{"compound": "tetragonal SnSi2", "space_group": "I4_1/amd", "system": "+0.8% biaxial strain in the (110) plane", "method": "AM05", "energy difference ΔE with respect to the unstrained lattice [meV per atom]": 1.143, "mean biaxial stress (tension positive) [GPa]": 0.944}
{"compound": "BaRh2GaAs", "space_group": "I4mm", "method": "r²SCAN-L", "DOS near E_F (about ±0.4 eV) [states/eV per atom]": 0.356}